Calculated properties

Crystal & Space group & Case & Functional & Remark & Result \\
\hline
ordered PbSe0.25Te0.75 & R-3m & (0001) biaxial strain, ε = +2.4% & DFT (LDA) & - & strain energy 7.342 meV/atom; average in-plane stress (σ_xx + σ_yy)/2 (tensile > 0) 1.549 GPa \\
theta-aluminum(III) oxide & - & +1.12% [001]/[010] shear strain & rigid-ion Morse (force field) & - & min. optical phonon freq. at Γ (imag. as negative) 178.9 cm-1 \\
Ge2PdW & P2_1 & - & revPBE & - & density of states within about 0.2 eV of the Fermi energy 0.329 states/eV per atom \\
InGa3N4 & P-43m & - & GFN1-xTB (tight binding) & - & mean atomic volume 14 A^3/atom \\
Mg2AuAg & Fm-3m & - & DFT-r2SCAN & without LO-TO splitting & highest Γ-point phonon frequency 255 cm-1 \\
Ge10SiSn & Pm & +0.75% [001]/[010] shear strain & GFN1-xTB (tight binding) & - & density of states within about 0.4 eV of the Fermi energy 0.076 states/eV per atom; strain energy 0.131 meV/atom; shear stress σ_s 0.224 GPa \\
W3MnCo4P4 & Pm & -0.8% biaxial strain in the (010) plane & DFT-PBEsol & - & mean atomic volume 12 A^3/atom \\
InAlSe2 & Cm & -2% uniaxial strain along [100] & GLLB-SC & - & direction-averaged hole mass m_h (harmonic mean) 0.414 mₑ \\